| compound | symmetry | system | functional | result |
|---|---|---|---|---|
| Bi3Fe2GaO9 | Cc, monoclinic | - | r2SCAN+U | mean atomic volume 12 Å3/atom |
| Cu2CdSnSe2S2 | C2, monoclinic | - | hybrid DFT (HSE06) | calculated energy band gap 0.9 eV |
| Ca2YC6 | C2/m, monoclinic | - | DFT (r2SCAN) | G 34 GPa; tensile modulus 90 GPa |
| chalcopyrite silver aluminium diselenide | I-42d, tetragonal | - | Meep, on r2SCAN+rVV10 with the gap of HSE06 | wire-grid extinction ratio (ER) at λ = 193 nm 33.5 dB; wire grid polarizer transmission (193 nm) 25 % |
| TlPaO3 | Pm-3m, cubic | - | HSEsol | net spin moment 0.0 μB/atom |
| Ni15Ti4O24 | P-3m1, trigonal | - | r2SCAN+U | G 81 GPa; tensile modulus 213 GPa |
| Sc4Hf3O12 | P-1 | - | DFT (r2SCAN) | calculated energy band gap 4.8 eV |
| Ba3GaN3HF | P-1, triclinic | gap: G0W0, wavelength: 193, period: 100, width: 30, height: 150 | Meep, on r2SCAN with the gap of G₀W₀@r2SCAN | wire-grid extinction ratio (ER) at λ = 193 nm 48.1 dB; wire grid polarizer transmission (193 nm) 28 % |
| Li2Cu5Zn5 | P3m1 | - | r2SCAN, from the optical spectrum | plasma frequency of the conduction electrons 7.82 eV |
| In18O19 | Imm2, orthorhombic | - | r2SCANh | net spin moment 0.0 μB/atom |
| In5S5Br | Pmn21, orthorhombic | - | r2SCAN+rVV10 | G 20 GPa; tensile modulus 53 GPa |
| hafnium zirconate | P2/c, monoclinic | - | r2SCAN, of the electrons alone, at long wavelengths | refractive index anisotropy (Δn) 0.084; refractive index 2.131 |